DFT results

Q: What does revPBE0 give for AgCaAsS$_{4}$ in I$\bar{4}$?
A: The theoretical lowest direct bandgap is 3.780 eV.

Task: estimate the RPA@PBEsol result for LaCo2Ag in P4/mmm (remark: doubtful: it includes the strain energy of another functional's geometry).
Answer: enthalpy of formation 0.43 eV atom⁻¹

Q: What does rev-vdW-DF2 give for GaPSiSe in P3m1?
A: The elastic constant C$_{13}$ is 13.43 GPa, the elastic constant C$_{33}$ is 28.95 GPa, the elastic constant C$_{44}$ is 9.42 GPa and the ν (Hill average) is 0.239.

Task: estimate the vdW-DF3-opt2 result for ZrTiCu2Si4 in P4mm.
Answer: N(E) within ~0.2 eV of E$_{F}$ 0.462 states/eV per atom

Q: What does optB88-vdW give for α-tungsten(VI) oxide in P4/nmm (+3% shear strain between [001] and [110])?
A: The total energy per atom referenced to zero strain is 2.255 meV per atom and the τ$_{shear}$ is 1.755 GPa.

Task: estimate the PBEsol result for RhAuSn2 in P-3m1.
Answer: B$_{0}$ 123 GPa

Task: estimate the r2SCAN+rVV10 result for Ga$_{2}$AlB$_{2}$N$_{5}$ in Imm2 (at 2 GPa).
Answer: volume per atom 8.7 Å^3/atom

Q: What does r2SCAN give for Ga$_{2}$SeTe$_{2}$ in Imm2 (+3% biaxial strain in the (001) plane)?
A: The distance from tellurium to the furthest atom in its first coordination sphere is 2.696 Å and the ε$_{zz}$ (z normal to the (001) plane) is -2.663 %.